triclinic Mo1 O5 Po1 [P-1] / HSE06 hybrid DFT / calculated lowest direct bandgap: 3.85 eV / calculated Eg^SOC: 3.31 eV